DFT results

Compound	Space group	Theory	Result
monoclinic PdTeIBr	P2_1/m	rVV10	shear modulus (VRH average) 8.09 GPa; E_VRH 22.22 GPa; highest Γ-point phonon frequency of the simulation cell 196.3 1/cm; Poisson's ratio (Hill) 0.373
VRh2Ag	Ama2	PET-OMat-S (machine-learned potential)	shear modulus (VRH average) 68.82 GPa; E_VRH 182.4 GPa; Poisson's ratio (Hill) 0.325; aggregate compressional wave velocity V_P 5.060 km s⁻¹; polycrystalline transverse sound velocity 2.577 km s⁻¹; Θ_D (elastic) 351.7 K
PdSe2	Pa-3	GGA-PBEsol	shear modulus (VRH average) 24.56 GPa; E_VRH 68.01 GPa; elastic stiffness constant C11 127.0 GPa; elastic stiffness constant C12 83.97 GPa; elastic stiffness constant C44 26.84 GPa; Poisson's ratio (Hill) 0.385
cubic Cs2CdZnF6	Fm-3m	CAM-B3LYP	shear modulus (VRH average) 31.98 GPa; E_VRH 83.24 GPa; elastic stiffness constant C11 108.6 GPa; elastic stiffness constant C12 50.41 GPa; elastic stiffness constant C44 34.05 GPa; highest Γ-point phonon frequency of the simulation cell 454.9 1/cm
cubic VCo3Te4	P-43m	PET-OMat-S (machine-learned potential)	shear modulus (VRH average) 8.00 GPa; E_VRH 22.16 GPa; elastic stiffness constant C11 44.67 GPa; elastic stiffness constant C12 25.55 GPa; elastic stiffness constant C44 7.11 GPa; Poisson's ratio (Hill) 0.384
LiSr2AgAs2	P-6m2	MACE-MPA-0 (machine-learned potential)	shear modulus (VRH average) 30.11 GPa; E_VRH 74.31 GPa; elastic stiffness constant C11 105.1 GPa; elastic stiffness constant C12 33.32 GPa; elastic stiffness constant C13 26.35 GPa; elastic stiffness constant C33 57.36 GPa
triclinic GaPOS3	P1	GGA-PBEsol	shear modulus (VRH average) 18.42 GPa; E_VRH 44.61 GPa; Poisson's ratio (Hill) 0.211; aggregate compressional wave velocity V_P 4.182 km s⁻¹; polycrystalline transverse sound velocity 2.531 km s⁻¹
rhombohedral Nb3ReS8	R3m	rVV10	shear modulus (VRH average) 33.51 GPa; E_VRH 83.59 GPa; elastic stiffness constant C11 192.5 GPa; elastic stiffness constant C12 51.61 GPa; elastic stiffness constant C13 11.80 GPa
ScTiCu4SiAl	P4/mmm	PET-OMAD-S (machine-learned potential)	shear modulus (VRH average) 36.40 GPa; E_VRH 99.60 GPa; elastic stiffness constant C11 196.0 GPa; elastic stiffness constant C12 67.47 GPa; elastic stiffness constant C13 117.5 GPa; elastic stiffness constant C33 136.4 GPa
RbVN2	Fd-3m	rev-vdW-DF2	shear modulus (VRH average) 37.34 GPa; E_VRH 100.3 GPa; elastic stiffness constant C11 137.6 GPa; elastic stiffness constant C12 91.75 GPa; elastic stiffness constant C44 51.79 GPa; Poisson's ratio (Hill) 0.344
half-Heusler LiCdP	F-43m	PET-OMAD-S (machine-learned potential)	shear modulus (VRH average) 36.43 GPa; E_VRH 90.67 GPa; elastic stiffness constant C11 101.8 GPa; elastic stiffness constant C12 37.77 GPa; elastic stiffness constant C44 39.70 GPa; Poisson's ratio (Hill) 0.244
rhombohedral Co3PdSi4	R3	PET-OMat-S (machine-learned potential)	shear modulus (VRH average) 82.73 GPa; E_VRH 218.1 GPa; elastic stiffness constant C11 311.2 GPa; elastic stiffness constant C12 140.3 GPa; elastic stiffness constant C13 140.3 GPa; elastic stiffness constant C33 331.3 GPa
tetragonal LaTi2CoPd	I4mm	MACE-MPA-0 (machine-learned potential)	shear modulus (VRH average) 22.06 GPa; E_VRH 61.17 GPa; elastic stiffness constant C11 130.3 GPa; elastic stiffness constant C12 70.14 GPa; elastic stiffness constant C13 80.66 GPa; elastic stiffness constant C33 94.22 GPa
CaPt2Sn	P4/mmm	PET-OMat-S (machine-learned potential)	shear modulus (VRH average) 25.26 GPa; E_VRH 70.11 GPa; elastic stiffness constant C11 146.5 GPa; elastic stiffness constant C12 71.81 GPa; elastic stiffness constant C13 92.61 GPa; elastic stiffness constant C33 131.7 GPa
Sr2AuSb	Amm2	GGA-PBEsol	shear modulus (VRH average) 20.73 GPa; E_VRH 53.40 GPa; relative energy vs. the Fm-3m polymorph 38.10 meV atom⁻¹; Poisson's ratio (Hill) 0.288; aggregate compressional wave velocity V_P 3.236 km s⁻¹; polycrystalline transverse sound velocity 1.766 km s⁻¹
rhombohedral NaMg2Cd2P3	R-3m	MACE-MPA-0 (machine-learned potential)	shear modulus (VRH average) 20.46 GPa; E_VRH 53.47 GPa; elastic stiffness constant C11 95.12 GPa; elastic stiffness constant C12 50.57 GPa; elastic stiffness constant C13 20.44 GPa; elastic stiffness constant C33 62.44 GPa